Calculations on a neutral Te-on-Au antisite defect in Co2AuTe4 (I4_1/amd) (supercell size: 28 atoms, reference: pure elements) with HSE (remark: doubtful: it includes the strain energy of another functional's geometry) yield a formation energy E_f of 1.90 eV.
Calculations on the Sn_Rh^{×} defect (9-fold site) in HfRhSn (P-62c, no. 190) (36-atom cell, from the pure elements) with GGA-PBEsol yield a formation energy E_f of 4.17 eV.
Calculations on a neutral O interstitial in BaGa (R-3m) (28-atom cell, Ba-rich) with r²SCAN+rVV10 yield a formation energy E_f of -4.19 eV.
Calculations on the Va_Fr^{×} defect in Fr2Ni3S4 (Fmmm, no. 69) (36-atom cell, from the pure elements) with GGA-PBEsol yield a formation energy E_f of 2.21 eV.
With MACE-MPA-0 (machine-learned potential), we obtain for a neutral Cr-on-Mo antisite in Hf2Mo3Cr (R-3m) (24-atom cell, from the pure elements) a formation energy E_f of 0.10 eV.
With r²SCAN+SOC, we obtain for the C_i^{×} defect in Mg4IrCu (P4/mmm, no. 123) (24-atom cell, from the pure elements) a formation energy E_f of 1.53 eV.
With r²SCAN, we obtain for the Sb_As^{×} defect (site 1 of 4) in Al7As4Sb3 (Cm, no. 8) (28-atom cell, from the pure elements) a formation energy E_f of 0.73 eV.
With DFT-LDA, we obtain for the Va_Sn^{×} defect (site 3 of 5) in Ca3LaSn12 (P4/mmm, no. 123) (32-atom cell, from the pure elements) (remark: doubtful: it includes the strain energy of another functional's geometry) a formation energy E_f of 0.95 eV.
Calculations on the Va_S^{×} defect (site 7 of 8) in Cd4Hg3ZnS8 (Pm, no. 6) (32-atom cell, from the pure elements) with HSE (remark: doubtful: it includes the strain energy of another functional's geometry) yield a formation energy E_f of 2.98 eV.
Calculations on the H_i^{×} defect in Sr2Zn3Ga5 (P-4m2, no. 115) (30-atom cell, from the pure elements) with r²SCAN yield a formation energy E_f of -0.04 eV.
Calculations on the Va_In^{×} defect (next to 4 In and 8 Sc) in Sc2In3 (P4/m, no. 83) (30-atom cell, Sc-rich) with PET-OMat-S (machine-learned potential) yield a formation energy E_f of 1.24 eV.
Calculations on the Cu_Si^{×} defect (3-fold site) in Ca2LaCu4Si4 (Immm, no. 71) (33-atom cell, from the pure elements) with HSE (remark: doubtful: it includes the strain energy of another functional's geometry) yield a formation energy E_f of 1.27 eV.
With r²SCAN, we obtain for the Mg_Rh^{×} defect (8-fold site) in Mg5Rh6Bi (C2/m, no. 12) (36-atom cell, from the pure elements) a formation energy E_f of 0.55 eV.
With SevenNet-l3i5 (machine-learned potential), we obtain for the Va_Cd^{×} defect (next to 3 S and 1 Se) in Cd3SSe2 (P63mc, no. 186) (48-atom cell, from the pure elements) a formation energy E_f of 2.93 eV.
With PET-OMat-S (machine-learned potential), we obtain for the Va_Ni^{×} defect in Fe4CoPd2Ni (P4/mmm, no. 123) (32-atom cell, from the pure elements) a formation energy E_f of 1.74 eV.
Calculations on the Va_Au^{×} defect in Co2AuSe4 (I41/amd, no. 141) (28-atom cell, from the pure elements) with HSE (remark: doubtful: it includes the strain energy of another functional's geometry) yield a formation energy E_f of 0.84 eV.
Calculations on the Va_Sc^{×} defect (next to 3 Ga and 4 Pd) in Sc4PdGa3 (Pmm2, no. 25) (32-atom cell, from the pure elements) with MACE-MPA-0 (machine-learned potential) yield a formation energy E_f of 2.81 eV.
With PET-OMat-S (machine-learned potential), we obtain for the Yb_Pt^{×} defect in YbPtSb (F-43m, no. 216) (24-atom cell, from the pure elements) a formation energy E_f of 5.05 eV.
With r²SCAN, we obtain for a neutral Te vacancy (next to 3 Cd and 1 Mg) in MgCd3ZnTe5 (Cm) (30-atom cell, from the pure elements) (remark: doubtful) a formation energy E_f of 3.01 eV.
Calculations on the H_i^{×} defect in Rb2Pt3S4 (Fmmm, no. 69) (36-atom cell, from the pure elements) with HSE (remark: doubtful: it includes the strain energy of another functional's geometry) yield a formation energy E_f of 1.85 eV.
With HSE, we obtain for the Pt_Rh^{×} defect in Y2RhPt5 (Pbam, no. 55) (32-atom cell, from the pure elements) (remark: doubtful: it includes the strain energy of another functional's geometry) a formation energy E_f of -0.69 eV.
Calculations on the Va_B^{×} defect (site 1 of 2) in MgScCo4B4 (P4/mmm, no. 123) (40-atom cell, from the pure elements) with GGA-PBEsol yield a formation energy E_f of 2.15 eV.
With HSE, we obtain for the Va_Zn^{×} defect in La5Ru2Zn (Fmmm, no. 69) (32-atom cell, from the pure elements) (remark: doubtful: it includes the strain energy of another functional's geometry) a formation energy E_f of 0.93 eV.
Calculations on a neutral Co vacancy (next to 10 Co and 2 V) in VCo7 (Fm-3m) (32-atom cell, Co-rich) with GGA-PBEsol (remark: doubtful) yield a formation energy E_f of 2.14 eV.